Calculations on a neutral nitrogen vacancy (V_N) (site 1 of 2) in δ-molybdenum mononitride in P6_3mc, #186 (simulation box of 32 atoms) with PBEsol yield an average outward displacement of the defect's nearest neighbors of 0.037 angstrom and a maximum atomic displacement in the host lattice of 0.095 angstrom. Calculations on Cd2AsCl in R3m, #160 with PBEsol yield an enthalpy of formation of -0.3 eV atom⁻¹. Calculations on the (110) surface of Zr4TaC5 in I4/mmm (4.6 Å film) with rev-vdW-DF2 yield a calculated bandgap energy of 0.0 eV. Calculations on the (001) surface of Co2Al5 in C2/m (11.9 Å film) with PET-OMat-S (machine-learned potential) yield a specific surface energy of 1.1 J/m2. With rev-vdW-DF2, we obtain for a neutral tungsten antisite on the molybdenum site (W_Mo) in MoWSe4 in P-6m2, #187 (simulation box of 24 atoms) an average outward displacement of the defect's nearest neighbors of 0.002 angstrom and a maximum atomic displacement in the host lattice of 0.005 angstrom. With r2SCAN, we obtain for a neutral niobium vacancy (V_Nb) in TiNbB2 in Amm2, #38 (relative to the pure elements, supercell of 28 atoms) a defect formation energy of 5.2 eV. Calculations on a (010) thin film of YScInN3 (slab thickness of about 7 Å, surface indexed in the ordered cell) with vdW-DF-C09 yield a calculated bandgap energy of 1.2 eV. Calculations on the (0001) surface of gallium arsenide in R-3m, #166 (thickness t = 20.0 Å) with PBEsol yield a specific surface energy of 1.3 J/m2. In experiments on GaAs (F-43m), the surface energy is 0.73 J/m² (single crystal, (110) face, indentation bend fracture). Calculations on antimony substituting for tellurium (Sb_Te) in InGa3TeSe3 in P3m1, #156 (site fraction 1/4) with PBE+D3(BJ) yield a unit cell dimension a of 3.866 angstrom, a c-axis lattice parameter of 16.54 angstrom, an average bond length at the dopant site (3 nearest neighbors) of 2.827 angstrom and a ΔV_atom/V_atom of -0.979 %. Calculations on the (111) surface of diamond-cubic germanium (19.5 Å layer with hydrogen surface passivation) with r2SCAN yield an E_vac − E_VBM of 4.5 eV. With PBEsol, we obtain for Zn3Si2GeP6 in P31m, #157 a volume of 19 Å³ per atom. With PBE, we obtain for MoSiC2 in P3m1 an enthalpy of formation of 0.2 eV atom⁻¹.